First-principles data

Q: What does HISS give for interstitial H in amorphous In-Ga-Zn-O with an In:Ga:Zn atomic ratio of 1:1:2 (mean over samples, Fermi level at the conduction band minimum, against ½H2) (remark: a learned potential made the glass; the activation energy is too high, to judge by measurements)?
A: The lowest formation energy plus long-range migration barrier (charge +1) is 0.66 eV.

Q: What does LC-ωPBE-D3(BJ)/SMD//B3LYP-D4 give for the silicon nitride wet-etch step in which H2O cleaves the Si-N bond of the model cluster SiF3-NHSiH3 in aqueous solution (3 further explicit waters, in pure water, associative path) (remark: this method missed its lab check; the change with temperature is unreliable; ωB97M-V's Si-N barriers are far below those from measured etch rates)?
A: The log10 of the Eyring rate per bond in s⁻¹ (80 °C, in pure water) is 7.3 and the log10 of the Eyring rate per bond in s⁻¹ (160 °C, in pure water) is 7.0.

Q: What does DFT (LDA) give for La-doped polar orthorhombic Hf0.5Zr0.5O2 (Pca2₁) with La on 6.25% of cation sites and charge-compensating vacancies on 1.56% of O sites ((111) film at -1% biaxial strain, one quasi-random Hf15Zr15La2O63 cell, lowest unconstrained path found for polarization reversal in 32 formula units) (remark: not checked against measurements)?
A: The switching barrier is 35.7 meV per formula unit.

Q: What does DFT (LDA) give for polar orthorhombic (Pca21) HfO2 with In on 6.25% of the cation sites and compensating vacancies on 1.56% of the O sites (stress-free, one quasi-random Hf30In2O63 cell, uniform polarization reversal with the polar and spacer layers swapping roles) (remark: not checked against measurements)?
A: The energy of the reversed state relative to the start, with the dopants left in place is 10.0 meV per formula unit and the spontaneous polarization (half the charge switched along c) is 52.9 μC/cm².

Task: estimate the scalar-relativistic LDA result for an isolated neutral Ne–Rb atom pair (lowest electronic state found, head-on collision, by centre-of-mass energy) (remark: not checked against measurements).
Answer: distance of closest approach (at 1 eV) 2.071 Å, distance of closest approach (at 3 eV) 1.818 Å, distance of closest approach (at 10 eV) 1.517 Å, distance of closest approach (at 30 eV) 1.214 Å, distance of closest approach (at 100 eV) 0.901 Å and distance of closest approach (at 300 eV) 0.679 Å

Q: What does ωB97M-V//ωB97X-D3(BJ) give for the abstraction reaction CrO2Cl2 + H → CrO2Cl + HCl in the gas phase (remark: this method missed its lab check on activation energies)?
A: The activation enthalpy at 298 K (from separated reactants, doublet path) is 21.4 kJ/mol.

Task: estimate the DFT-r2SCAN result for an O atom (bonded to 1 In and 2 Ga; 3.33 Å from the defect) at an O vacancy holding one H (charge +1; as H on metal; the missing O was bonded to 1 In and 3 Zn; nearest metals Zn at 1.9 Å, Zn at 2.3 Å, In at 2.6 Å, Zn at 2.9 Å and Ga at 3.2 Å) in amorphous InGaZnO4 (cooled at 270 K/ps) (remark: such values missed their lab check; a learned potential made the glass; includes a lasting rearrangement of the glass).
Answer: quadrupole coupling C_Q of ¹⁷O 4.93 MHz and field-gradient asymmetry η 0.73

Task: estimate the transition-state theory on HSE06-D3(BJ)//r²SCAN+rVV10 result for the reaction [C4H7O2]* + HfCl4 → Cl* + [C4H7O2]HfCl3 at a full inhibitor layer of butanoic acid (bound by nPrCOOH + OH* → C4H7O2* + H2O; 3.4 per nm²) on non-crystalline SiO2 with 4.1 surface OH groups per square nanometer (1.45 nm² cell, gas at 10 Pa) (remark: not checked against measurements; one patch of a glass that a learned potential made; the separated products may be too high; the slab has a lower form; with estimated vibrations).
Answer: Arrhenius activation energy of desorption of the gaseous product (250 °C) 1.66 eV and log10 of the rate constant of desorption of the gaseous product in s⁻¹ (250 °C) 4.0

Task: estimate the optB88-vdW//rev-vdW-DF2 result for TaCl* + H* → Ta* + HCl* on the aluminum-terminated (110) surface of Al3Ta (remark: the same calculation in rev-vdW-DF2 missed its lab check; a lower minimum lies just before the saddle; the top lies below the separated reactants or products).
Answer: activation barrier from the separately adsorbed reactants 2.09 eV

Task: estimate the DFT-r2SCAN result for a potassium dopant on a zinc site in wurtzite zinc(II) oxide (charge state -1).
Answer: Bader charge of Zn (one atom 5.0 Å from the defect's centre) 1.30 e

Task: estimate the DFT-r2SCAN result for Li on Mg's site in MgO (space group Fm-3m) (charge -1).
Answer: on-site force constant of Li (in any direction) 3.9 eV/Å²

Q: What does RPBE at r²SCAN's lattice give for C on N's site next to interstitial O in β-Si3N4 (space group P63/m) (charge +2, C1 symmetry, local vibrational mode: the 2nd highest of 2, in a phonon gap) (remark: its lab check passed, but had no case like this; may lie within the host's longitudinal optical band)?
A: The harmonic wavenumber is 746 cm-1.